## Ni₄Pd (No. 87), (110) slab, slab thickness = 4.0 Å
PBEsol results
net magnetic moment μ: 0.69 μB per atom

## FeNbS₅ (No. 11), two-dimensional (2D) nanosheet, 2 monolayers
rVV10 results
net magnetic moment μ: 0.21 μB per atom

## Fe₄Ga₄N (No. 139)
PBEsol results
net magnetic moment μ: 0.25 μB per atom

## Cu₂Ni₂Co (No. 164)
vdW-DF-cx results
net magnetic moment μ: 0.55 μB per atom

## Pt₂CoHf (No. 139), (100) slab, slab thickness = 7.8 Å
PBEsol results
net magnetic moment μ: 0.31 μB per atom

## AgCoHf₄ (No. 123), (101) slab, slab thickness = 9.1 Å
r²SCAN results
net magnetic moment μ: 0.09 μB per atom

## Ga₃Mn (No. 136)
MVS results
net magnetic moment μ: 0.25 μB per atom

## Bi₂Mn₂Ba (No. 139), (101) slab, slab thickness = 4.3 Å
HSEsol results
remark: not the ground state
net magnetic moment μ: 1.97 μB per atom

## Cr (Im-3m), (311) surface, 4.7 Å film
r²SCAN results
remark: doubtful
net magnetic moment μ: 0.45 μB per atom

## SnZnCoRh (No. 216), (110) slab, slab thickness = 4.3 Å
HSE06 results
net magnetic moment μ: 0.54 μB per atom

## CaV3O8 (C2/m), (110) surface, 4.7 Å film
vdW-DF2 results
net magnetic moment μ: 0.08 μB per atom

## NbCoNiAl (F-43m), (110) surface, 10.4 Å film
PBEsol results
net magnetic moment μ: 0.05 μB per atom